First-principles data

At the r²SCAN+rVV10 level, a Cl atom (in Cl3Si; bonded to Si; one of 3 alike) of reacted SiCl4 (split into Cl3Si (on O) and Cl (on La)) on La2O3(0001) (hexagonal, hydroxylated, 10.0 OH/nm²) (θ = 0.83 nm⁻²) (remark: one of several forms of this termination; the surface is metastable, as it has a lower form; other products may be lower) shows a d(Cl–Si) of 2.05 Å and a height relative to the topmost heavy atom of the surface before adsorption of 2.6 Å.
At the r²SCAN+rVV10//rev-vdW-DF2 level, the reaction Cu(hfac)(cod)* → Cu(CF3C(O)CC(CF3)O)(cod)* + H* on Al-terminated θ-CuAl2(001) precovered with 1.6 hfac per nm² (1.83 nm² cell, cod: 1,5-cyclooctadiene, hfac: hexafluoroacetylacetonate) (remark: the same calculation in rev-vdW-DF2 missed its lab check on clean surfaces' barriers; the surface itself rearranges; the layer rearranges into a higher form than its reference, and a lower one may exist) shows a transition-state energy relative to the gas-phase reactant of -0.69 eV.
According to ωB97M-V/SMD//B3LYP-D4, the second intermediate state on the reaction path for In–P bond rupture by HF in water-solvated In(OH)2(H2O)-PH2 (cluster model for InP) (6 further explicit waters, etchant at 1 mol/L, a path on which the metal first binds the new group; at this point: with the bond whole and a new group other than water on the metal) has an In–P(leaving group) Wiberg bond index of 0.44, a partial charge on the central In from IAO population analysis of 1.47 e, an IAO charge on the leaving P of 0.20 e and a Wiberg bond order of the new In–F bond of 0.37.
At the r²SCAN+rVV10 level, Br-substituted β-Si3N4(0001) (rearranged, initially clean, 2.7 N replaced per nm², 3 Br per replaced N) (1.50 nm^2 surface supercell) (remark: a rebuilt layer, which a real surface needn't reach; from a provisional projection) shows a ⟨ICOHP⟩ of intact Si–N back bonds before modification (lifted surface Si bearing 3 added Br) of -8.60 eV and an avg. intact Si-N back-bond ICOHP (after modification, lifted surface Si bonded to 3 added Br) of -7.97 eV.
According to r²SCAN-D4/SMD//B3LYP-D4, Sn-O bond breaking by F⁻(aq) in SnO2 modeled as a Sn(OH)3-OSn(OH)3 cluster (pathway with the entering group first bound to the metal, at 1 M etchant with 3 more explicit waters) (remark: this method missed its lab check; the change with temperature is unreliable; the metal has fewer neighbors than in many solids, so may react far more easily than its film; the metal may hold too few waters; ωB97M-V's barriers on metals are below measured ones; forms with a further bridge, which can be much lower, were left out) has a common logarithm of the transition-state theory (TST) rate per bond per second in 1 molar etchant at 80 °C of 5.5.
At the HSE06 hybrid DFT level, N on O's site near the interface of amorphous Al2O3 on amorphous InGaZn4O7 (1.0 Å into the amorphous InGaZn4O7 from interface 1, at a site bonded to 1 Al + 2 Ga + 1 Zn) (remark: one site in one model; this method missed its lab check) shows an isotropic part of the 14N hyperfine tensor at the atom with the largest spin, charge state +3 of 23.6 MHz.
According to LC-ωPBE-D3(BJ)/SMD//B3LYP-D4, the silicon nitride wet-etch step in which water, aided by NH3, cleaves the Si-N bond of the model cluster Si(NHSiH3)F2-NHSiH3 in aqueous solution (1 M etchant, 3 more waters treated explicitly, associative channel) (remark: this method missed its lab check; the change with temperature is unreliable; ωB97M-V's Si-N barriers are far below those from measured etch rates) has a common logarithm of the transition-state theory (TST) rate per bond per second in 1 molar etchant at 80 °C of 5.1.
According to LAK ΔSCF on r²SCAN geometries, a Ga atom (with a share of the trapped electrons; neighbours O at 1.84, 1.98 and 1.98 Å; nearest metal Ga at 2.48 Å; 1.42 Å from the defect) at an O vacancy with one H 2.1 Å away (charge -1; as H on metal; the missing O was bonded to 2 Ga and 1 Zn; the metals nearest to the vacant site are Ga at 1.4 Å, Ga at 1.4 Å, Zn at 2.1 Å, In at 3.1 Å and Zn at 3.1 Å) in amorphous In-Ga-Zn oxide (In:Ga:Zn = 1:1:2) (remark: not checked against measurements; a learned potential made the glass; metals trap two of the electrons, and in HSE06 such forms are almost never as stable as charge +1; without the cell's charged background, about 0.2 eV higher per unit of positive charge) has a Ga 2p core-level shift (CLS) from the mean Ga binding energy in the pristine film of -0.23 eV.